[r²SCAN] MgZn2-type ThMn2: bandgap calculated with spin–orbit coupling (SOC) = 0.00 eV
[HSE06] LaRhPdSb2 (P4/nmm, no. 129): bandgap calculated with spin–orbit coupling (SOC) = 0.00 eV
[r²SCAN] Ca3Ga2Sn4 (C2/m, no. 12): bandgap calculated with spin–orbit coupling (SOC) = 0.00 eV
[r²SCAN] Ag2Au4Zn9 (P-3m1, no. 164): bandgap calculated with spin–orbit coupling (SOC) = 0.00 eV
[HSE06] In7AlAs8 (F-43m): bandgap calculated with spin–orbit coupling (SOC) = 0.58 eV
[r²SCAN] Sc5Pt4In (P4/mmm, no. 123): bandgap calculated with spin–orbit coupling (SOC) = 0.00 eV
[HSE06] Ca2Pd4Sb3As (P-4m2, no. 115): bandgap calculated with spin–orbit coupling (SOC) = 0.00 eV
[r²SCAN] NiPd2Sb2 (Ibam, no. 72): bandgap calculated with spin–orbit coupling (SOC) = 0.00 eV